Computed values

compound; symmetry; system; measured; functional; remark; result
bcc elemental iron; Im-3m; (111) slab, film 4.9 angstroms in thickness; -; PW91; -; net spin moment 2.73 Bohr magnetons per atom
Cu₂NF; P-4m2; substitutional O on the F site (OF), dopant: O, 12.5%; -; DFT-r2SCAN; -; "lattice parameter a 2.885 Å; lattice parameter c 5.486 Å; mean dopant–neighbour distance over the 4 closest atoms 1.978 Å; volume change per atom -1.614 %"
Sn₃CGe₂; P3m1; (11-20) slab, film 4.1 angstroms in thickness; -; PET-MAD-S 1.6 (machine-learned potential); -; E_surf 0.55 J m-2
orthorhombic stannous sulfide; Pnma; substitutional Pb on the Sn site (PbSn), substituted fraction x = 1/16; -; DFT-r2SCAN; -; "lattice parameter a 11.42 Å; lattice parameter b 3.968 Å; lattice parameter c 4.539 Å; mean dopant–neighbour distance over the 3 closest atoms 2.769 Å; volume change per atom 0.437 %"
polar orthorhombic zirconium oxide; -; (100) slab, film 5.2 angstroms in thickness; ZrO2 (phase not stated): electron affinity = 2.5 eV; DFT-r2SCAN; -; conduction band minimum below the vacuum level 3.42 eV
hafnium zirconium sulfide Hf₂ZrS₆; P-31m; two-dimensional (2D) nanosheet, 1-layer-thick film; -; HSE06@PBE; -; calculated band gap E_g 2.10 eV
In₅N₂P₃; R3m; -; -; MACE-MPA-0 (machine-learned potential); without LO-TO splitting; top zone-centre optical mode 505 cm^-1
AuAg₃ intermetallic; -; film with its surfaces parallel to the (0001) planes, about 9 Å thick, with platinum in place of the outermost silver; -; WC; -; calculated band gap E_g 0.00 eV